Calculated properties

| Compound | Space group | Case | Method | Remark | Result |
|---|---|---|---|---|---|
| Al₃PdZr₂ | R3̄m | tantalum replacing zirconium, site fraction 1/8 | DFT (r2SCAN) | - | mean density of states in a window of roughly ±0.4 eV centred on E_F 0.779 states/eV per atom |
| CuY₄SeS₂ | P2/m | tantalum replacing yttrium (next to 2 Cu, 3 S and 1 Se), site fraction 1/16 | DFT (r2SCAN) | - | mean density of states in a window of roughly ±0.4 eV centred on E_F 0.467 states/eV per atom |
| Al₃GaIn₃P₇ | Cm | neutral phosphorus vacancy (site 3 of 7), 42-atom cell, μ_i = μ_i(pure element) | DFT-PBEsol | doubtful: it relaxed to a cell whose proportions differ from the given one's by over 8% | formation energy E_f 3.67 eV |
| ZnSb₂Te | R3m | bromine replacing tellurium, site fraction 1/7 | r2SCAN+D3(BJ) | - | ΔE_sub -0.26 eV |
| Ti₂CaSrO₆ | Pmc2₁ | bromine replacing oxygen (site 4 of 4), site fraction 1/24 | DFT (r2SCAN) | - | lattice constant a 7.730 Å; b 5.629 Å; lattice parameter c 5.620 Å; doped-site bond distance d_avg, averaged over the 2 nearest neighbours 2.464 Å; relative change in volume per atom 5.223 % |
| CaRbH₂F | P4/mmm | antimony replacing calcium, site fraction 1/6 | DFT-PBEsol | doubtful: it relaxed to a cell whose proportions differ from the given one's by over 8% | ΔE_sub 4.40 eV |
| CaSrBa₂ | F4̄3m | neutral barium antisite on the strontium site, 32-atom cell, μ_i = μ_i(pure element) | DFT (LDA) | - | formation energy E_f 0.02 eV |
| AgEuSeF | - | film with its surfaces parallel to the (101) planes, ≈11-Å-thick layer | hybrid DFT (HSE06) | doubtful | calculated VBM–CBM gap 1.09 eV |
| BeCs₄P₂ | R3̄m | (101̄0)-oriented surface, 5.2 Å thick | hybrid DFT (HSE06) | - | calculated VBM–CBM gap 0.34 eV |
| Co₃Zr₂Hf | P3̄m1 | (101̄0)-oriented surface, 7.7 Å thick | DFT (r2SCAN) | doubtful | WF 3.62 eV |
| Al₄InIr₅ | P4/mmm | - | PET-MAD-S 1.6 (machine-learned potential) | - | elastic constant C44 113.0 GPa; Poisson's ratio (Voigt–Reuss–Hill average) 0.277; polycrystalline longitudinal elastic wave velocity v_l 4.905 km s⁻¹; polycrystalline transverse sound velocity 2.724 km s⁻¹; elastic Debye temperature θ_D 373.4 K |
| Zr₄AsN₃ | Pm3̄m | - | DFT-PBEsol | - | average volume per atom 14.0 A^3/atom |
| Pb₂PtCaO₆ | Cmmm | neutral interstitial hydrogen atom, 30 atoms per supercell | hybrid DFT (HSE06) | - | mean density of states in a window of roughly ±0.4 eV centred on E_F 0.071 states/eV per atom |
| W2MoVSe8 | Pmm2 | - | rVV10 | - | mean density of states in a window of roughly ±0.4 eV centred on E_F 0.384 states/eV per atom |
| InAu₄Sc₅ | P4/mmm | (101)-oriented surface, 13.2 Å thick | DFT (r2SCAN) | - | E_surf 1.45 J/m² |
| LiRbCl₂ | P4/nmm | - | WC | - | calculated VBM–CBM gap 4.73 eV |
| AuPdSrAs₂ | - | film with its surfaces parallel to the (100) planes, ~9 Å thick, indexed on the ordered crystal's axes, outermost Au replaced by Cu | DFT-PBEsol | - | calculated VBM–CBM gap 0.00 eV |
| Ti3VSi2Ge2 | Pmmm | neutral Ge vacancy, 32-atom cell | DFT (LDA) | - | mean density of states in a window of roughly ±0.4 eV centred on E_F 0.761 states/eV per atom |
| Mg5GaSn | P4/mmm | Cd substituting for Ga, 1 in 8 | AM05 | doubtful | mean density of states in a window of roughly ±0.4 eV centred on E_F 0.295 states/eV per atom |
| AlZnNb₄C₂ | P6̄m2 | - | DFT (LDA) | - | mean density of states in a window of roughly ±0.4 eV centred on E_F 0.445 states/eV per atom |
| Ti4Ni2P3 | Amm2 | (010) surface, 10.7 Å film | r2SCAN+rVV10 | - | E_surf 2.51 J/m² |
| CuNiIrBa | R3m | (112̄0)-oriented surface, 8.4 Å thick | rMS-RPBEl | doubtful: it includes the strain energy of another functional's geometry | E_surf 1.31 J/m² |
| GaIn₃Zr₁₂ | P4/mmm | - | DFT (r2SCAN) | - | mean density of states in a window of roughly ±0.4 eV centred on E_F 0.866 states/eV per atom |
| Co₄FeHf | F4̄3m | neutral iron antisite on the hafnium site, 24-atom cell, μ_i = μ_i(pure element) | hybrid DFT (HSE06) | doubtful: it includes the strain energy of another functional's geometry | formation energy E_f 0.71 eV |